Calculated properties

- Mn₃Ir (P6₃/mmc, no. 194), (101̄0) in-plane biaxial strain of +1.6%: PBE DOS within ~0.2 eV of EF 1.139 states/eV per atom, total energy per atom referenced to zero strain 10.27 meV/atom, average in-plane stress (σxx + σyy)/2 (tensile > 0) 8.581 GPa
- In2PAs (I-42d), +0.5% uniaxial strain along [001]: LDA (remark: doubtful: so small a gap may close between the k-points) calculated electronic band gap 0.03 eV
- Hf3Zr2N5 (R-3m), -0.75% biaxial strain in the (0001) plane: PBEsol lattice strain Δd/d0 of the (0001) planes 0.650 %
- GaAl₅N₅As (P3m1, no. 156): LDA DOS within ~0.4 eV of EF 0.096 states/eV per atom
- Cs3Sr (Pm-3m): PBEsol volume per atom 87.5 A^3/atom
- NiO₂, two-dimensional crystal, biaxially strained in plane by +3%: WC IP 7.98 eV
- HfZr₃O₈ (Amm2, no. 38), under 15 GPa pressure: WC electron effective mass 0.76 m_e
- NaSbHf₂O₆ (I4̄2m, no. 121): PBEsol volume per atom 12.8 A^3/atom
- SbVN₂Cl₂, two-dimensional crystal, biaxially strained in plane by +0.8%: PBEsol DOS within ~0.2 eV of EF 0.360 states/eV per atom, total energy per atom referenced to zero strain 0.610 meV/atom, average in-plane stress σ2D (+ tensile, − compressive) 0.926 N/m
- zincblende ZnSe, +3.6% biaxial strain parallel to (001), zero out-of-plane strain: PBEsol (remark: doubtful) low-frequency dielectric constant 11.7 [experiment: unstrained ZnSe (F-43m): static permittivity 8.66]
- rocksalt CsF: r2SCAN harmonic average of the effective mass of holes over crystal directions 1.966 m_e
- Mg₂CdGe₃O₆ (Cm, no. 8), under 3 GPa pressure: PET-OMAD-S (machine-learned potential) volume per atom 13.0 A^3/atom